Calculated properties

Crystal & System & Functional & Remark & log₁₀ of the forward rate constant k$_{f}$ (s⁻¹) at 200 °C & log₁₀ of the forward rate constant k$_{f}$ (s⁻¹) at 300 °C & log₁₀ of the forward rate constant k$_{f}$ (s⁻¹) at 400 °C \\
\hline
reaction Ir(MeCp)(chd)* → Ir(chd)* + (MeCp)* on Ir(211) precovered with 7.7 O per nm² & 1.82 nm² cell, chd: 1,3-cyclohexadiene & harmonic transition-state theory on RPBE//rev-vdW-DF2 & an adsorbate's ring lies on the surface, and has nearly left its metal; an adsorbed state may be short-lived; may be too fast, as any rise to the separated fragments isn't counted; the reactant is unbound in this method, so this means little & 12.1 & 12.1 & 12.2 \\